First-principles data

With r2SCAN meta-GGA, we obtain for LaMnAl6 (space group P4/mmm) (remark: without LO-TO splitting) an ω_max(Γ) of 400 cm-1. Calculations on Cd5SnS5Se (space group P3m1) with MACE-MPA-0 (machine-learned potential) (remark: without LO-TO splitting) yield an ω_max(Γ) of 244 cm-1. With DFT (PBEsol), we obtain for β-BeO ((001) in-plane biaxial strain of +1%, no out-of-plane cell relaxation) (remark: without LO-TO splitting) an ω_max(Γ) of 956 cm-1. In the lab, unstrained BeO (bromellite, P63mc) shows a highest zone-centre phonon of 1097 cm⁻¹ (Raman). With DFT (PBEsol), we obtain for TiPt2Al (space group P4/mmm) (remark: without LO-TO splitting) an ω_max(Γ) of 345 cm-1. Calculations on rock-salt YN (ε_biax = +0.8% in the (110) plane) with MACE-MPA-0+D3(BJ) (machine-learned potential) (remark: without LO-TO splitting) yield an ω_max(Γ) of 215 cm-1. With AM05, we obtain for InLiO2 (space group P6_3/mmc) (remark: without LO-TO splitting) an ω_max(Γ) of 889 cm-1. With PET-OMat-S (machine-learned potential), we obtain for YMnRh2 (space group P4/mmm) (remark: without LO-TO splitting) an ω_max(Γ) of 212 cm-1. With PET-OMat-S+D3(BJ) (machine-learned potential), we obtain for Cs2Sb2TeSe3 (space group P1) (remark: without LO-TO splitting) an ω_max(Γ) of 222 cm-1.